amorphous InGaZnO4 of low density (5.53 g/cm³), Zn atom (bonded to 4 O; 3.74 Å from the defect) at interstitial H (charge -1; as a hydroxyl; nearest metals Ga at 2.3 Å, Zn at 2.4 Å, Zn at 2.7 Å, Ga at 2.8 Å and In at 2.9 Å); r2SCAN meta-GGA (remark: such values missed their lab check; a learned potential made the glass; metals trap two of the electrons, and in HSE06 such forms are almost never as stable as charge +1); quadrupole coupling C_Q of ⁶⁷Zn: 23.7 MHz; field-gradient asymmetry η: 0.82